At the LAK level, a neutral Ni vacancy (V_{Ni}) (next to 3 Ga, 4 Ni, 3 Sc and 1 Ti) in hexagonal ScTiNi4Ga2 in P-6m2 (32-atom supercell, referenced to the pure elements) (remark: doubtful: it includes the strain energy of another functional's geometry) shows a defect formation energy of 1.05 eV.
At the HSE level, monoclinic Ba2RuO2Se2(010) in C2/m (film thickness 4.0 Å) shows a computed band gap Eg of 1.40 eV.
At the GGA-PBEsol level, a (100) film of CaCo4As2 (about 14 Å thick (on the ordered crystal's own axes), with P for the outermost As) shows a WF of 4.51 eV.
At the HSE level, tetragonal Nb4ZnSi in P4/mcc (remark: doubtful: it includes the strain energy of another functional's geometry) shows a formation energy of -0.35 eV/atom.